Simulation summary

Compound & Space group & Case & Functional & Computed absorption onset relative to the band gap [eV] & Refractive index n (λ = 589 nm) & Birefringence at 589 nm \\
\hline
orthorhombic Rb$_{2}$Ni$_{3}$Se$_{4}$ & #70 & gap: G0W0, wavelength: 589, thickness: 500 & an independent-particle absorption spectrum (r²SCAN+rVV10, shifted to G0W0's gap) & 0.32 & 3.25 & 1.896 \\